With RPBE//r2SCAN+rVV10, we obtain for the reaction Hf(C2H5)* + 3 F* → HfF3(C2H5)(g) at the added Hf atom (originally bonded to 6 F) on (100) HfF4 with one additional HfF4 unit (1.52 nm² slab cell) (remark: not checked against measurements) a ΔE_des of the etch product of -0.27 eV.

Calculations on the reaction Co(Me2amd)* + Cl* → Co vacancy + CoCl(Me2amd)(g) (Me2amd = N,N'-dimethylacetamidinate) at a top Co atom (originally bonded to 5 Cl) on CoCl2(10-14) (1.49 nm² cell) with r2SCAN+rVV10 (remark: not checked against measurements; another spin state is close in energy) yield a ΔE_des of the etch product of 2.76 eV.

With rev-vdW-DF2//r2SCAN+rVV10, we obtain for the reaction Hf(HCOO)3* + F* → Hf vacancy + HfF(HCOO)3(g) at a top Hf atom (originally bonded to 5 F and 1 O) on amorphous HfO2 with 6.7 F per nm² (1.19 nm² cell) (remark: not checked against measurements; a state may be metastable; one patch of a glass that a learned potential made; the surface is metastable, as it has a lower form) a ΔE_des of the etch product of 4.47 eV.

Calculations on the reaction AlCl3(NH3)2* + 3 H* (on O) → Al vacancy holding 3 H + AlCl3(NH3)2(g) at a top Al atom (originally bonded to 3 O) on clean α-Al2O3(0001) (1.37 nm² slab cell) with HSE06-D3(BJ)//r2SCAN+rVV10 (remark: not checked against measurements; a state may be metastable) yield a ΔE_des of the etch product of 3.47 eV.

With RPBE//r2SCAN+rVV10, we obtain for the reaction Al(Me2amd)2* + F* → Al vacancy + AlF(Me2amd)2(g) (Me2amd = N,N'-dimethylacetamidinate) at a top Al atom (originally bonded to 4 F and 2 O) on AlOF (amorphous) (restructured surface, 1.39 nm² supercell) (remark: not checked against measurements; a state may be metastable; one site of one small amorphous model) a ΔE_des of the etch product of 0.13 eV.

Calculations on the reaction La(OiPr)2* + Cl* → La vacancy + LaCl(OiPr)2(g) at a top La atom (originally bonded to 8 Cl) on (10-10)-oriented LaCl3 surface (1.96 nm² slab cell) with ωB97M-V//r2SCAN+rVV10 (remark: not checked against measurements) yield a ΔE_des of the etch product of 5.76 eV.

Calculations on the reaction Mg(OiPr)2* → Mg vacancy + Mg(OiPr)2(g) at a top Mg atom (originally bonded to 5 Cl) on MgCl2(10-14) (1.56 nm² cell) with r2SCAN+rVV10 (remark: not checked against measurements) yield a ΔE_des of the etch product of 4.44 eV.

Calculations on the reaction Y(Me2amd)2* + F* → Y vacancy + YF(Me2amd)2(g) (Me2amd = N,N'-dimethylacetamidinate) at a top Y atom (originally bonded to 8 F) on YF3(010) (1.66 nm² cell) with rev-vdW-DF2//r2SCAN+rVV10 (remark: not checked against measurements; a state may be metastable) yield a ΔE_des of the etch product of 4.44 eV.

Calculations on the reaction La(OiPr)2* + F* → La vacancy + LaF(OiPr)2(g) at a top La atom (originally bonded to 9 F) on (0001)-oriented LaF3 surface (1.33 nm² slab cell) with r2SCAN+rVV10 (remark: not checked against measurements) yield a ΔE_des of the etch product of 6.82 eV.

Calculations on the reaction Sn(acac)2* + 2 F* → Sn vacancy + SnF2(acac)2(g) at a top Sn atom (originally bonded to 6 F) on SnF4(001) (1.65 nm² cell) with HSE06-D3(BJ)//r2SCAN+rVV10 (remark: not checked against measurements) yield a ΔE_des of the etch product of 3.47 eV.

With r2SCAN+rVV10, we obtain for the reaction Cu(CH3)2* → Cu vacancy + Cu(CH3)2(g) at a top Cu atom (originally bonded to 4 Cl) on (001)-oriented CuCl2 surface (1.67 nm² slab cell) (remark: not checked against measurements; a lower magnetic state may exist; a state may be metastable; an electron also moves, which the equation doesn't show; its electronic state is in doubt) a ΔE_des of the etch product of 3.47 eV.

Calculations on the reaction AlCl3* → Al vacancy + AlCl3(g) at a top Al atom (originally bonded to 5 F) on alpha-AlF3 (01-12), 5-fold coordinated site (1.92 nm² slab cell) with ωB97M-V//r2SCAN+rVV10 (remark: not checked against measurements; a state may be metastable) yield a ΔE_des of the etch product of 3.00 eV.

With HSE06-D3(BJ)//r2SCAN+rVV10, we obtain for the reaction GaCl* + 2 F* → Ga vacancy + GaF2Cl(g) at a top Ga atom (originally bonded to 5 F) on fivefold site of GaF3(01-12) (2.01 nm² slab cell) (remark: not checked against measurements; a state may be metastable) a ΔE_des of the etch product of 3.86 eV.

With ωB97M-V//r2SCAN+rVV10, we obtain for the reaction Ti(OCH3)4* + 4 H* (on O) → Ti vacancy holding 4 H + Ti(OCH3)4(g) at a top Ti atom (originally bonded to 5 O) on bare TiO2 anatase (101) (1.55 nm² slab cell) (remark: not checked against measurements; a state may be metastable) a ΔE_des of the etch product of 2.81 eV.

Calculations on the reaction In(hfac)* + 2 F* → In vacancy + InF2(hfac)(g) at a top In atom (originally bonded to 3 O and 3 F) on fluorinated bixbyite In2O3(111), F areal density 3.4 × 10¹⁴ cm⁻² (1.78 nm² slab cell) with ωB97M-V//r2SCAN+rVV10 (remark: not checked against measurements; a state may be metastable) yield a ΔE_des of the etch product of 5.96 eV.

With ωB97M-V//r2SCAN+rVV10, we obtain for the reaction Ga(NMe3)* + 3 F* → Ga vacancy + GaF3(NMe3)(g) at a top Ga atom (originally bonded to 3 F and 2 O) on fluorinated β-Ga2O3(010), with 11.6 F per nm² (1.37 nm² cell) (remark: not checked against measurements; the surface is metastable, as it has a lower form) a ΔE_des of the etch product of 4.83 eV.